{"compound": "orthorhombic TaW₃(010) surface", "space_group": "Immm, No. 71", "method": "r2SCAN meta-GGA", "surface energy [J/m²]": 3.37}
{"compound": "monoclinic Sc₂SnTe₄", "space_group": "C2/m, No. 12", "method": "r2SCAN+rVV10", "remark": "without scattering by electrons", "lattice thermal conductivity along a at 300 K by the Boltzmann equation in r2SCAN [W/(m K)]": 1.08, "lattice thermal conductivity along b at 300 K by the Boltzmann equation in r2SCAN [W/(m K)]": 1.80, "lattice thermal conductivity along c at 300 K by the Boltzmann equation in r2SCAN [W/(m K)]": 1.26, "mean lattice thermal conductivity with one isotope of each element at 300 K by the Boltzmann equation in r2SCAN [W/(m K)]": 1.39, "lattice thermal conductivity in its best direction at 300 K by the Boltzmann equation in r2SCAN [W/(m K)]": 1.80}
{"compound": "β′-MoO₃", "method": "r2SCAN meta-GGA", "magnetic moment [μB per atom]": 0.00}
{"compound": "hexagonal ErHPo", "space_group": "P6̄m2, No. 187", "method": "r2SCAN meta-GGA", "density [g/cm³]": 10.38, "energy above competing phases [meV/atom]": -8}